acid hydrolysis of the Si–O bond in the low-k organosilicate cluster model Si(CH<sub>3</sub>)<sub>3</sub>-OSiH<sub>3</sub> by aqueous H<sub>3</sub>O⁺, extra explicit H2O: 3, etchant: 1 mol/L, pathway: direct, no adduct; ωB97M-V/SMD//B3LYP-D4 (remark: this method missed its lab check; probably too high, as the hydronium must stay beside the bond); E<sub>elec</sub>(RC) rel. to isolated reactants: -27.1 kJ/mol; electronic energy of the transition state relative to the separated reactants (Si-O forms, Si-O breaks and 2 H transfers): 39.5 kJ/mol; electronic energy of the exit-channel complex relative to the separated-reactant asymptote: -16.0 kJ/mol
gas-phase dissociative ionization e⁻ + WCp(CO)2(NO) → WCp(CO)(NO)⁺ + CO + 2 e⁻; r2SCAN-D4//ωB97X-D3(BJ) (remark: not checked against measurements); thermodynamic energy threshold E<sub>thr</sub> at 0 K: 10.02 eV
bilayer of WSSe (S-W-Se from the bottom) in AbA CaC stacking, sites labeled bottom to top, uppercase for anions and lowercase for cations; r2SCAN+rVV10 (remark: not checked against measurements); ΔE relative to AbA BcB stacking: 5.41 meV per unit cell; dipole potential step (upper vacuum relative to lower vacuum): 1415.6 mV; electron transfer between the layers (positive when the upper layer gains electrons): 0.59 ×10¹² cm⁻²
first intermediate in the aqueous cleavage of the B-O bond of B(OH)2-OPO(OH)2 (a cluster model of borophosphosilicate glass) by water (helped by H3PO4), 3 further explicit waters, etchant at 1 mol/L, associative path; at this point: adduct; ωB97M-V/SMD//B3LYP-D4; B(central)–O(leaving) Wiberg index: 0.75; charge of the central B in Knizia's intrinsic atomic orbital scheme: 0.91 e; IAO partial charge of the leaving oxygen atom: -0.84 e
subsurface interstitial C under the Ir(111) surface, 1.7 C atoms/nm², most stable site up to 2.15 Å deep; rev-vdW-DF2 (remark: this method missed its lab check on pure metals); E<sub>abs</sub>(C) relative to gas-phase CH<sub>4</sub> minus 2 H<sub>2</sub> (negative = energetically favorable): 2.83 eV; energy referenced to carbon adsorbed on the surface: 1.36 eV
perovskite cell of 8 CaTiO<sub>3</sub> units with co-substitution of 1 Ca by La and 1 O by N, lowest-energy configuration found, zero stress, space group P1, pseudocubic axes a ≤ b ≤ c, single-domain response at 0 K and constant strain; DFT (PBEsol) (remark: the same calculation in r2SCAN+rVV10 missed its lab check; functionals disagree on how polar it is; the cell is polar, so this may be a frozen ferroelectric's response; r2SCAN+rVV10 overestimates undoped CaTiO3's permittivity); minimum principal static relative permittivity: 167; intermediate principal static relative permittivity: 199; largest principal static dielectric constant: 246
an O vacancy in a stack of monoclinic HfO2(010) between W(110) electrodes, 7.0 Å from the electrode's outer plane at interface 2, in the monoclinic HfO2, at a site bonded to 3 Hf, 9.4×10¹³ per cm²; HSE06 hybrid DFT (remark: one site in one model; another charge is nearly as low); charge state adopted at the electrode's Fermi energy: 0.00 e; Bader electron transfer from the defect to the electrode: 0.04; closest Hf-Hf approach across the vacancy: 3.26 angstrom
F-terminated wurtzite ZnO(10-10) with 11.9 F/nm², ligand transfer F* + Al(C2H5)3 → C2H5* + AlF(C2H5)2, which hands C2H5 to a top Zn atom (originally bonded to 4 F and 1 O), 1.34 nm² surface cell; HSE06-D3(BJ)//r2SCAN+rVV10 (remark: r2SCAN+rVV10 missed its lab check on barriers; a higher saddle may lie on the way; a lower path may exist; the surface is metastable, as it has a lower form); transition-state energy vs. reactants at infinite separation: -1.18 eV
non-crystalline In-Ga oxide of metal composition In:Ga = 1:1, O atom (neighbours Ga at 1.90 Å (which has 5 O), Ga at 2.01 Å (5 O), Ga at 2.07 Å (5 O), In at 2.26 Å (6 O)), sample 1, generated by quenching, no defect introduced, smeared by 1 eV, energy axis anchored to the peak position measured for ZnO; r2SCAN with half a core hole (remark: not checked against measurements; a learned potential made the glass); O K-edge absorption cross section at the 1st of 4 peaks: 1.20 Mb; oxygen K-edge photoabsorption cross section at peak 2 of 4: 0.93 Mb; O K-edge XANES peak cross-section (peak 3 of 4): 1.12 Mb; σ<sub>abs</sub> at the 4th of 4 O K-edge maxima: 0.48 Mb
substitutional N on the O site in amorphous In-Ga-O (In:Ga = 1:2), O site originally coordinated by three Ga at 1.90, 1.90 and 1.97 Å and one In at 2.54 Å; r2SCAN meta-GGA (remark: a learned potential made the glass; not checked against measurements, and a related check on crystals missed; the RPA puts such levels lower in energy; one site in one model); transition level (1−/1+) below E<sub>c</sub>: 1.30 eV
Ge–Si bond oxidation in GeH<sub>2</sub>(OH)-SiH<sub>3</sub> (SiGe cluster model) by aqueous H<sub>2</sub>O<sub>2</sub>, 1 M etchant, +3 explicit H2O, multi-step oxidation; ωB97M-V/SMD//B3LYP-D4 (remark: this method missed its lab check; the change with temperature is unreliable; ωB97M-V's barriers for Ge and SiGe are far above those from measured etch rates); Gibbs free energy barrier at 80 °C (largest rise from the reactants or any preceding minimum): 105.4 kJ/mol; log₁₀(k<sub>TST</sub>/s⁻¹) per bond (80 °C, [etchant] = 1 M): -2.7
hydroxylated monoclinic HfO2(-111), with 2.3 terminal OH and 2.3 bridging OH per nm², C atom (in C3H9HfNO; bonded to 2 H, N and C) of the adsorbed product of the step (O)2Hf(NEtMe)2* + H2O → (O)2Hf(NEtMe)(OH)* + HNEtMe (earlier: Hf(NEtMe)4 binds at O-H and loses NEtMe as HNEtMe, then the grafted group loses NEtMe as HNEtMe to another O-H), coverage 0.76 per nm²; HSE06 ΔSCF on r2SCAN+rVV10 geometries (remark: not checked against measurements; the product may have lower forms); C 1s chemical shift referenced to the carbon atom bonded to 2 H, N and C in the free tetrakis(ethylmethylamido)hafnium molecule: -0.04 eV